r²SCAN gives TaNbWMo [I4/mmm] (-1% biaxial strain in the (001) plane) a softest optical mode frequency at q = 0 (negative if unstable) of 121.8 cm^-1.
GAM predicts that KAlS2 [P-4m2, tetragonal] has a softest optical mode frequency at q = 0 (negative if unstable) of 84.96 cm^-1, a mean high-frequency relative permittivity of 3.598, a n_avg (long-wavelength limit, mean over directions) of 1.897 and a birefringence Δn (n_e − n_o) of -0.100.
r²SCAN gives Cs2MoOF5 [I4mm, tetragonal] a softest optical mode frequency at q = 0 (negative if unstable) of 55.66 cm^-1.
r²SCAN predicts that Ti5Ru [Cmmm] has a softest optical mode frequency at q = 0 (negative if unstable) of 120.8 cm^-1.
HSE06+D3(BJ) gives NbF2Cl2 [P2/c, monoclinic] (external pressure of 4.5 GPa) a softest optical mode frequency at q = 0 (negative if unstable) of -135.5 cm^-1.
PET-OMat-S (machine-learned potential) predicts that ordered AlP0.75As0.25 [I-42m, tetragonal] has a softest optical mode frequency at q = 0 (negative if unstable) of 124.5 cm^-1, a direction-averaged lattice contribution to the thermal conductivity at 300 K of 40.72 W/mK, a κ_L perpendicular to c at 300 K of 42.08 W/mK, a κ_L,c(300 K) of 38.00 W/mK and a direction-averaged lattice contribution to the thermal conductivity at 300 K with every element isotopically pure of 40.72 W/mK.
HSE gives Ta7Mo [Cmmm, orthorhombic] a softest optical mode frequency at q = 0 (negative if unstable) of 92.09 cm^-1.
GGA-PBEsol gives Ti3Si4C7 [R3m, rhombohedral] (-1% biaxial strain parallel to (10-10)) a softest optical mode frequency at q = 0 (negative if unstable) of 33.17 cm^-1.